First-principles data

According to r2SCAN, a neutral Nb vacancy in rock-salt NbC (Fm-3m) (54-atom cell) has an average outward displacement of the defect's nearest neighbors of 0.039 Å and a largest displacement of a host atom of 0.066 Å.